DFT results

With PBE0-D3(BJ), we obtain for the gas-phase reaction SiH3(StBu) → SiH2 + tBuSH (remark: not checked against measurements) a reaction enthalpy at 298 K of 289.7 kJ/mol and a reaction entropy at 298 K and 1 bar of 156 J/(mol K).
Calculations on the first saddle point along the Si–O bond-breaking path for Si(OSiH3)2Cl-OSiH3 (SiO2 cluster model) + H2O in the aqueous phase (3 further explicit waters, in pure water, associative path; at this point: Si-O forms) with ωB97M-V/SMD//B3LYP-D4 yield a Si-O Wiberg bond order (bond to the leaving group) of 0.72, an intrinsic atomic orbital charge on the central Si of 1.76 e, an intrinsic atomic orbital charge on the leaving O of -1.00 e and a Si-O Wiberg bond order (forming bond) of 0.18.
Calculations on the reaction RuO4(g) + 1/3 (CH3)3CNH2(g) → Ru(s) + 4/3 CO2(g) + 1/3 NH3(g) + 4/3 H2O(g) with RPBE//rev-vdW-DF2 (remark: this method missed its lab check, putting depositions too far uphill) yield an electronic reaction energy of -4.40 eV, a reaction free energy with each gas at 1 bar (200 °C) of -5.57 eV, a reaction free energy with each gas at 1 bar (300 °C) of -5.82 eV and a reaction free energy with each gas at 1 bar (400 °C) of -6.06 eV.
With PBEsol on r²SCAN geometries, we obtain for a single Li impurity in organosilicate low-k glass (SiCOH) with one methyl group for each three Si (Fermi level at mid-gap) (remark: not checked against measurements; the glass is a bond-switching model) a most stable charge state of 1 e.
Calculations on interstitial Cl in Pt2Si (I4/mmm) with RPBE (remark: not checked against measurements; a host atom left its site as it relaxed; may depend on the cell's size) yield a formation energy relative to that of Cl's most stable site (extreme Pt-rich limit, where a native defect costs no energy) of 1.81 eV, a formation energy relative to that of Cl's most stable site (extreme Si-rich limit, where a native defect costs no energy) of 2.37 eV and a formation energy relative to that of Cl's most stable site (chemical potentials midway between their two extremes) of 1.67 eV.
Calculations on m-HfO2 (space group P21/c) with substitutional Al at 6.25% and Ti at 3.12% of cation sites plus charge-compensating vacancies at 1.56% of O sites (stress-free, one quasi-random Hf29Al2TiO63 cell) with r²SCAN+rVV10 yield an effective coordination number of Al of 5.2, a mean bond length of Al of 1.923 Å, an effective coordination number of Hf of 6.5, a mean bond length of Hf of 2.116 Å, an effective coordination number of Ti of 5.1 and a mean bond length of Ti of 1.962 Å.
Calculations on rhenium at the coincidence-lattice interface of molybdenum (110) with the aluminum-terminated (0001) face of α-phase Al2O3 (substituting for Mo 1.5 Å from the interface plane, one solute atom per 0.77 nm², matched at 11:4 surface cells, rotated by 7.1°, Al2O3 strained by 2.4% and -3.9%) with r²SCAN (remark: not checked against measurements; an idealized interface, with no sites tried inside the Al2O3; the cell's two interfaces act on each other across the thin layer) yield a segregation energy from a substitutional site in bulk Mo (negative if bound) of -0.21 eV.
With r²SCAN+rVV10//rev-vdW-DF2, we obtain for the reaction CNH* → NH* + C* on Al/Ni-terminated NiAl(110) (remark: not checked against measurements) a reaction energy (each species adsorbed separately) of -0.40 eV.
With one-shot HSE06 on r²SCAN+rVV10 orbitals and geometries, we obtain for an isolated slab with 6 metal-atom layers built from bulk ferroelectric Pca21 HfO2 in the (010) orientation (polar axis c, with 1 × (O added as a peroxide) on each face per 26 Å² cell) (remark: this method missed its lab check; the k-mesh can miss a band edge) an ionisation energy (from the bulk band edge, mean of both faces) of 8.58 eV.
Calculations on WSi2 (I4/mmm) (C11b structure, under a constant hydrostatic pressure of 8 GPa, in shear on (110) along [1-11], other stresses relaxed, stress and strain counted from the hydrostatic state) with r²SCAN yield a stiffness of the softest long-wavelength acoustic wave (at 21% shear strain) of 42.0 GPa.
With r²SCAN, we obtain for an O vacancy in amorphous In-Zn oxide (In:Zn = 1:2) (156-atom sample no. 7, Fermi level at the conduction band minimum, against ½O2) (remark: a learned potential made the glass; not checked against measurements; corrected for the glass's own relaxation) a formation energy at the most stable site (charge +2) of 1.29 eV and a formation energy at the most stable site (charge 0) of 3.04 eV.
Calculations on wurtzite AlN with Ca on 16.7% of the cation sites and Si on 16.7% of the cation sites ((0001) film at -1% biaxial strain, one quasi-random Al32Ca8Si8N48 cell) with r²SCAN+rVV10 (remark: not checked against measurements) yield a static permittivity perpendicular to c (at fixed strain) of 8.91 and a static permittivity along c (at fixed strain) of 10.95.
Calculations on the full 60° dislocation in ZnTe (F-43m) (Burgers vector 1/2⟨110⟩, line along ⟨110⟩, glide plane (111), core structure: glide set, with a 5/7 ring and a single period, dipole array with cores 21 Å apart) with r²SCAN (remark: the same calculation in HSE06 missed its lab check; the cell has little or no gap, so it may not be converged) yield a highest filled level above the bulk valence band (over both cores, with a bulk gap of 1.8 eV) of 0.73 eV and a lowest empty level above the bulk valence band (over both cores, with a bulk gap of 1.8 eV) of 0.77 eV.
With HISS, we obtain for a Si dangling bond (backed by one Ge, one O and one Si) with added NH2 near the interface of HfO2/SiO2 on Si0.75Ge0.25(001) strained to Si (0.6 Å into the Si0.75Ge0.25 from interface 1, the upper (001) face of Si0.75Ge0.25 against SiO2) (remark: one site in one model; the site was built around H, so may be tight; a lower structure may be missing; not checked against measurements) a binding energy (positive if bound) relative to a free NH2 radical (charge 0 before and after) of 3.97 eV, a binding energy (positive if bound) relative to a free NH2 radical (Fermi level at the VBM of Si0.75Ge0.25) of 3.63 eV, a binding energy (positive if bound) relative to a free NH2 radical (Fermi level at mid-gap of Si0.75Ge0.25) of 3.97 eV and a binding energy (positive if bound) relative to a free NH2 radical (Fermi level at the CBM of Si0.75Ge0.25) of 3.97 eV.
Calculations on an O atom (bonded to 4 In; 2.73 Å from the defect) at interstitial H (charge -1; as a hydroxyl; nearest metals In at 2.4 Å, In at 2.6 Å, In at 2.6 Å, In at 2.9 Å and In at 3.0 Å) in amorphous In-Zn mixed oxide with a molar In-to-Zn ratio of 5:1 with LAK on r²SCAN geometries (remark: such values missed their lab check; a learned potential made the glass; it may ionize in a larger cell; metals trap two of the electrons, and in HSE06 such forms are almost never as stable as charge +1; includes a lasting rearrangement of the glass) yield a quadrupole coupling C_Q of ¹⁷O of -2.01 MHz.
Calculations on the reaction H2O* + O* → 2 OH* on Si-terminated MnP-type RhSi(011) (axes b < a < c) with optB88-vdW//rev-vdW-DF2 (remark: the same calculation in rev-vdW-DF2 missed its lab check; the barrier may be too low, as DFT didn't follow the whole path; a lower minimum lies just before the saddle; the top lies below the separated reactants or products) yield an activation barrier from the separately adsorbed reactants of -0.09 eV.
Calculations on a surface O atom (bonded to H and Ga, and to Hf of the adsorbate; 0.8 Å above the adsorbate-free surface's top heavy atom) beside the adsorbed product of the step O-H* + HfCl4 → O-HfCl3* + HCl on a-InGaZnO4 (6.9 OH/nm²) (coverage 0.86 per nm²) with PBEsol ΔSCF on r²SCAN+rVV10 geometries (remark: its lab check passed, but had no case like this; one small patch, and a learned potential made the glass; the surface is metastable, as it has a lower form; the product may have lower forms) yield a core-level O 1s binding energy (from the vacuum level of the adsorbate-free surface, calibrated to one measured line) of 537.74 eV and a core-level O 1s binding-energy shift (relative to the substrate's own line) of 3.09 eV.
Calculations on an O vacancy near the Al2O3/As-terminated In0.5Ga0.5As(001) interface (5.2 Å into the amorphous Al2O3 from interface 1, the upper As-terminated (001) face of In0.5Ga0.5As against Al2O3, at a site bonded to 3 Al) with r²SCAN (remark: one site in one model; shallow levels aren't counted) yield a stable charge across the gap of In0.5Ga0.5As of 0.00 e.
Calculations on the reaction [C7H5O2]* + MoO2Cl2 → Cl* + [C7H5O2]MoO2Cl at a full inhibitor layer of benzoic acid (bound by PhCOOH + NH2* → C7H5O2* + NH3; 4.3 per nm²) on a-Si3N4 with 4.3 NH2/nm² and 4.3 NH/nm² (1.16 nm² cell) with r²SCAN+rVV10 (remark: one patch of a glass that a learned potential made; the slab has a lower form) yield a Bader charge of the reacting Si atom at the transition state of 3.11 e, a Bader charge of the reacting O atom at the transition state of -1.30 e, a Bader charge of the reacting Mo atom at the transition state of 2.52 e and a Bader charge of the reacting Cl atom at the transition state of -0.69 e.
Calculations on As_i in anosovite-type Ta3N5 (with the pure elements as reservoirs) with rev-vdW-DF2 with HSE06 band edges (remark: a lower state may be missing; not checked against measurements) yield a formation energy with Fermi level in mid gap of 1.26 eV and a most stable charge with Fermi level in mid gap of 3 e.
With RPBE//rev-vdW-DF2, we obtain for the reaction Co(iPr-amd)2* → Co(CH3CH(CH3)NC(CH2)NCH(CH3)CH3)(iPr-amd)* + H* on Si-terminated CoSi2(111) (iPr-amd: N,N'-diisopropylacetamidinate) (remark: may be bound too weakly, as this method favours another spin) an energy of the transition state relative to the gas-phase reactant of 1.91 eV.
Calculations on Hf0.5Zr0.5O2 with the monoclinic P21/c structure and 6.25% cationic substitution by Si (clamped to the polar phase's (001) plane at +3% biaxial strain, in its own lowest orientation, one quasi-random Hf15Zr15Si2O64 cell) with PBEsol (remark: not checked against measurements) yield a shortest edge of the pseudocubic cell of 5.095 Å, a middle edge of the pseudocubic cell of 5.168 Å and a longest edge of the pseudocubic cell of 5.441 Å.
With rev-vdW-DF2, we obtain for the band of the bend of OH bonded to two Al (the lower in wavenumber of 2 such; 2 modes per cell) at the reacting site before the step O-H* + SiH2Cl2 → O-SiH2Cl* + HCl on hydroxylated (0001) surface of α-Al2O3 at a bridging OH coverage of 15.3 nm⁻² (1.4 nm² cell) (remark: such values missed their lab check in r2SCAN+rVV10; less sure, as it couples to atoms that were held) a harmonic wavenumber (intensity-weighted mean) of 778 cm-1.
Calculations on the gas-phase dissociative ionization e⁻ + BMe3(NH3) → BMe2(NH3) + CH3⁺ + 2 e⁻ with PBE0-D3(BJ)//ωB97X-D3(BJ) (remark: not checked against measurements) yield a thermochemical threshold energy at 0 K of 13.96 eV.